Substitutional Rh (Rh_Si) in Si (charge state +1) was studied in HSE06 (remark: from a small supercell, whose images affect the defect strongly), where its diagonal element of the isotropic on-site force-constant matrix of Rh equals 13.9 eV/Å².
Within harmonic transition-state theory on r2SCAN+rVV10//rev-vdW-DF2, the reaction Al(C2H5)2(Cp)* → Al(C2H5)2* + (Cp)* on Al-terminated γ-TiAl(110) (remark: the same calculation in rev-vdW-DF2 missed its lab check on barriers; no saddle was found on the path; the slab's lower magnetic state isn't used; a reactant or product has no intact minimum; further bonds break past the saddle) is found to have a log10 of the forward rate constant in s⁻¹ at 200 °C of 10.5, a log10 of the forward rate constant in s⁻¹ at 300 °C of 11.0, a log10 of the forward rate constant in s⁻¹ at 400 °C of 11.4 and a log10 of the reaction probability per gas-surface collision at 300 °C of 0.0.
Within r²SCAN, a Ga atom (bonded to 4 O; 3.87 Å from the defect) at an O vacancy (charge +2; the missing O was bonded to 1 In and 2 Ga; nearest metals In at 2.3 Å, Ga at 2.5 Å, Zn at 2.9 Å, Ga at 3.1 Å and Ga at 3.5 Å) in a-InGaZnO₄ (low density, 5.53 g/cc) (remark: not checked against measurements; a learned potential made the glass; without the cell's charged background, about 0.2 eV higher per unit of positive charge; with the core hole its sign may differ) is found to have an initial-state Ga 1s core-level shift (CLS) from the mean Ga binding energy in the defect-free film of 0.27 eV and an initial-state contribution to the Ga 1s binding energy shift, referenced to the same atom with no defect present of 0.02 eV.
The recoil ejection of Cu from the surface of bare Cu(111) (kick along the outward normal to the Cu atom, which has 9 Cu-Cu bonds to the surface and is outermost, 0.66 nm² cell at 0 K, one trajectory after a recoil of 5.187 eV) was studied in r2SCAN molecular dynamics (remark: may be off, as the trajectory didn't conserve energy well), where its atomic-sphere magnetic moment of the Cu at t = 14.41 fs equals 0.00 μ_B, its atomic-sphere magnetic moment of the Cu at t = 26.34 fs equals 0.00 μ_B, its atomic-sphere magnetic moment of the Cu at t = 41.77 fs equals 0.00 μ_B, its atomic-sphere magnetic moment of the Cu at t = 59.2 fs equals 0.00 μ_B, its atomic-sphere magnetic moment of the Cu at t = 76.1 fs equals 0.00 μ_B and its atomic-sphere magnetic moment of the Cu at t = 100.71 fs equals 0.00 μ_B.
Within optB86b-vdW on r2SCAN geometries, solute Li atoms in cubic HfN (Fm3̄m, no. 225) (Δμi ≤ 0 and vacancy E_f ≥ 0 as the only bounds on the rich limits, no limits from other compounds) (remark: the same calculation in r2SCAN missed its lab check) is found to have a Q (V_Hf mechanism, equilibrium, Hf-rich, from the most stable site) of 5.33 eV and an equilibrium activation energy Q for diffusion via Hf vacancies in the N-rich limit, measured from its lowest-energy site of 3.67 eV.
Within transition-state theory on CCSD(T)//PBE0-D3(BJ) with Lindemann falloff, the gas-phase reaction Al(CH3CH(CH2)CH3)Cl2 → AlHCl2 + CH3C(CH2)CH3 (remark: the same calculation in ωB97M-V missed its lab check on main-group rates) is found to have a log₁₀ of the unimolecular rate constant k_uni (s⁻¹) at 300 °C in 100 Pa of N₂ of 0.7.
Within r²SCAN, a Zn atom (with a share of the trapped electrons; neighbours O at 1.97, 1.99 and 2.00 Å; nearest metal Zn at 2.61 Å; 2.11 Å from the defect) at an O vacancy (charge 0; the missing O was bonded to 4 Zn; nearest metals Zn at 1.4 Å, Zn at 1.7 Å, Zn at 2.1 Å, Zn at 2.5 Å and Zn at 3.6 Å) in amorphous In-Zn oxide (In:Zn = 1:5) (remark: a learned potential made the glass) is found to have a ns(defect) − ns(no defect) within the same atom's sphere of 0.06.
Within PBEsol on HSE06 geometries, C on O's site next to interstitial F in α-quartz SiO2 (P3221) (charge 0, spin 1/2, about C1 symmetry, nucleus: Si with 3 O at 1.61 Å and 1 C at 1.82 Å, 1.82 Å from the atom with the most spin, mean of 2 alike) (remark: the isotropic part lacks core polarization) is found to have a ²⁹Si isotropic hyperfine coupling constant of 40.6 MHz and an anisotropic ²⁹Si hyperfine constant b (A∥ = a + 2b) of -2.02 MHz.
Substitutional Mo (Mo_W) in cubic W (Im3̄m, no. 229) was studied in r²SCAN, where its Ω_rel (supercell size: 216 sites) equals -0.3 Å^3, its minimum interatomic distance between the defect atom and W equals 2.74 Å and its QTAIM charge of the Mo defect atom equals 0.16 e.
The reaction H* + H* → H2(g) (recombinative desorption) at the two atoms of one dimer (Ge-H and Ge-H) on otherwise clean Ge(001)-2×1, strained by +1.5% in its plane (2.64 nm² cell) was studied in r2SCAN+rVV10, where its TS distance between the two H atoms that become bonded equals 1.01 Å, its transition-state interatomic distance of the Ge–H bond broken in the reaction, smaller of two values equals 1.78 Å, its R(Ge-H) in the transition-state geometry, longer of the two bonds broken equals 1.89 Å and its lower bound on the imaginary frequency of the transition state equals 1086 cm-1.
Within r²SCAN, B at the Σ7 (321)/[1̄11] symmetric tilt GB in bcc Mo (solute concentration at the boundary of 1 atom/0.93 nm²) (remark: only its sign was checked against measurements) is found to have a solute-induced change in the work of separation per solute atom in the Rice-Wang model, solute staying where cleavage leaves it (negative = embrittling) of 0.75 eV and a work of separation with solute minus that without, per area (solute not moved to another surface site after cleavage) of 0.13 J/m^2.
MoO2Cl2 adsorbed on a full inhibitor layer of (dimethylamino)trimethylsilane (bound by SiMe3(NMe2) → SiC5H14N* + ½ H2; 2.0 per nm²), less one molecule per cell, on Co(0001) (clean surface) (1.47 nm² periodic slab, gas held at 10 Pa) was studied in transition-state theory on r2SCAN+rVV10 (remark: not checked against measurements; with estimated vibrations), where its log10 of the equilibrium site occupancy (fraction of sites) by the intact molecule at 400 °C, neglecting reactions equals 0.0.